First-principles data

- MgCdGe2P4 (I-4), neutral Cd vacancy, Cd-rich: DFT (r2SCAN) E_f 3.28 eV
- Zr9Mo4Ni (No. 194), neutral vacancy on the Zr sublattice, Wyckoff 12k, frac. coords. 0.2 0.4 0.06, μ_Zr at the Zr-rich limit: DFT (r2SCAN) (remark: ends as Ni on Zr's site beside a vacancy of Ni) E_f 2.79 eV
- LaCoC2 (No. 9), neutral vacancy on the C sublattice, 4a site (0.48, 0.08, 0.92), C-rich conditions: DFT (r2SCAN) E_f 1.90 eV
- Y3GaO6 (No. 36), neutral vacancy on the Ga sublattice, Ga-rich limit: DFT (r2SCAN) E_f 8.45 eV
- UCrB4 (No. 55), neutral vacancy on the Cr sublattice, Cr-rich limit: DFT (r2SCAN) E_f 2.48 eV
- RuIr3O8 (No. 71), neutral vacancy on the O sublattice, 4j site at (0.5, 0, 0.31), O-rich conditions: DFT (r2SCAN) E_f 3.71 eV
- eta-Ti4Cu2O, neutral vacancy on the Ti sublattice, 16c site (0, 0, 0), under Ti-rich conditions: DFT (r2SCAN) E_f 2.22 eV
- SrAg2V4O12 (No. 125), neutral vacancy on the Ag sublattice, Ag-rich limit: DFT (r2SCAN) E_f 1.42 eV
- zinc indium selenide (No. 82), neutral vacancy on the Zn sublattice, Zn-rich limit: r2SCAN+rVV10 E_f 3.66 eV
- Fr2BeH4 (No. 62), neutral vacancy on the H sublattice, 4c site (0.42, 0.25, 0.6), under H-rich conditions: DFT (r2SCAN) E_f 1.40 eV
- β′-Mg9Si5, neutral vacancy on the Mg sublattice, Wyck. 6h, x/a = 0.35, y/b = 0.07, z/c = 0.25, Mg-rich chemical potentials: DFT (r2SCAN) E_f 0.97 eV
- Fe11Si5 (No. 221), neutral vacancy on the Fe sublattice, 3c site (0, 0.5, 0.5), under Fe-rich conditions: DFT (r2SCAN) E_f 0.38 eV